Simulation summary

At the LDA level, Pd₃FeCu₂ (P4/mmm) shows a net magnetic moment μ of 0.61 μB per atom.

At the AM05 level, Sc₃GeTe₂ (P-3m1) shows a volume per atom of 23.2 Å³/atom.

According to MS1, Nb3Si5As (C2) has a volume per atom of 14.8 Å³/atom.

At the r²SCAN level, Zr₆CN₅ (P4/mmm) shows an electronic DOS in a window of about ±0.4 eV centered on the Fermi energy of 0.289 states/eV per atom.

At the PET-OMAD-S (machine-learned potential) level, Ge₄SnS₃Se₂ (Imm2) shows a volume per atom of 21.4 Å³/atom.

According to PBEsol, Cs2NaAlBr5F (I4mm) has an E_f of -1.90 eV atom⁻¹.

According to GFN1-xTB (tight binding), r-BN (at 1.5 gigapascals) has a lowest optical phonon frequency at Γ (imaginary shown as negative) of 626.4 cm-1.

At the LDA level, BaHgAsH (P4/nmm) shows an E_f of -0.72 eV atom⁻¹.

According to HSE06, Y₃FeZn₂ (P4/mmm) (remark: doubtful: the cell isn't fully relaxed) has an E_f of -0.23 eV atom⁻¹.

According to PBEsol, ZnSc₂Zr (P4/mmm) has a lowest optical phonon frequency at Γ (imaginary shown as negative) of 124.0 cm-1, a phonon contribution to the basal-plane electrical resistivity at room temperature of 62.37 μΩ·cm, a phonon-limited resistivity along the c axis at room temperature of 82.17 μΩ·cm, an electron-phonon interaction constant lambda of 0.751 and a mean free path l_e of conduction electrons at room temperature of 2.441 nm.

According to HSE06, VRuIrGa (F-43m) has a net magnetic moment μ of 0.25 μB per atom.

At the PBEsol level, MnIn2 (P4/mmm) shows an electronic DOS in a window of about ±0.2 eV centered on the Fermi energy of 0.599 states/eV per atom, a mean carrier speed at the Fermi energy of 4.659 10⁵ m/s, a spin polarization P close to the Fermi level of -21.50 %, an isotropic shear modulus μ (Hill approximation) of 47.55 GPa, a Young's modulus (Voigt–Reuss–Hill average) of 118.7 GPa and a stiffness matrix element C11 of 156.3 GPa.

According to PBEsol, ZnMoN₂ (P6₃/mmc) (under biaxial strain of +1.5% in the (10-10) plane) (remark: without LO-TO splitting) has a top zone-centre optical mode of 706 cm-1.

According to PET-MAD-S 1.6+D3(BJ) (machine-learned potential), Cd₂AsAt (I-42d) has a bulk modulus B of 33 GPa.

According to MACE-MPA-0 (machine-learned potential), Pb₂CdS₃ (Immm) has a lowest optical phonon frequency at Γ (imaginary shown as negative) of -56.28 cm-1.

At the PBEsol level, IrNiCu₂Al₄ (Pmmm) shows a bulk modulus B of 165 GPa.